DFT results

formula & case & method & remark & CBM depth below vacuum [eV] \\
\hline
SnS$_2$ & 2D sheet & GGA-PBE & - & 5.6 \\
In$_2$Ga$_4$Se$_3$S$_3$ & 2D sheet, +1.5% uniaxial strain along a shortest lattice vector & HSE06@PBE & doubtful & 3.8 \\
RbNbCl6 & sheet & HSE06@PBE & - & 4.8 \\
Mg$_2$H$_2$O$_3$ & 2D sheet & GGA-PBEsol & - & 1.0 \\
SrSnO$_2$ & 2D sheet & r²SCAN+rVV10 & doubtful & 3.3 \\
Mo$_2$SSe$_3$ & 2D sheet, +1.5% biaxial strain in its plane & HSE06@PBE & doubtful & 3.5 \\
Pb$_2$Sn$_2$I$_7$Br & 2D sheet & GGA-PBEsol & doubtful & 3.9 \\
MoW$_3$S$_2$Se$_6$ & 2D sheet, -1% biaxial strain in its plane & GGA-PBE & doubtful & 3.7 \\
CoIrCl6 & sheet, +0.75% biaxial strain in its plane & TPSS & - & 5.4 \\
BePTe3 & sheet & revPBE & - & 4.5 \\
Ga$_2$BiSb$_3$Te$_9$ & 2D sheet, on the lattice of InGa2Sb3Te9 & GGA-PBEsol & doubtful & 4.8 \\
PtS$_2$ & 2D sheet, +1.2% biaxial strain in its plane & rSCAN & - & 4.8 \\
SbOBr & 2D sheet & GGA-PBEsol & - & 4.7 \\
In$_5$GaS$_6$ & 2D sheet, on the lattice of In5GaSe6 & LDA & doubtful & 5.1 \\
Bi$_2$S$_3$ & 2D sheet & LDA & - & 4.6 \\
GeSSe & 2D sheet, on the lattice of SnSSe & GGA-PBE & - & 5.9 \\